Simulation summary

* gallium aluminum arsenide (Ga$_3$AlAs$_4$) (space group I222), +0.5% biaxial strain in the (100) plane: DFT (PBEsol) cell length a 5.665 Å, cell parameter along the b axis 5.717 Å, unit-cell parameter c 11.44 Å
* Mo$_2$S$_3$Se (space group P$\bar{3}$m1), chlorine atom occupying a sulfur lattice site (site 1 of 3), 1 of 18 replaced: PBE+D3(BJ) cell length a 3.176 Å, unit-cell parameter c 24.53 Å, average distance from the dopant site to its 3 nearest neighbors 2.493 Å, volumetric strain based on volume per atom -0.043 %